First-principles data

diffusion of the pair of substitutional Zn and a vacancy on Al sites along the Σ5 (210)[001] symmetric tilt grain boundary in L12 Al3Sc by DFT (PBEsol) (remark: not checked against measurements) => segregation energy of the defect from the Al3Sc lattice interior (negative = trapped at the boundary) -1.21 eV
diffusion of the pair of substitutional S and a vacancy on Al sites along the coincidence interface of Al3Sc(111) with Ta-terminated WC-type TaN(0001), coincidence-site match of 1:4 surface cells, θ = 0°, TaN strain -1.6%, -1.6% by DFT (PBEsol) (remark: the same calculation in r2SCAN missed its lab check; an idealized interface) => segregation energy of the defect from the Al3Sc lattice interior (negative = trapped at the boundary) -0.11 eV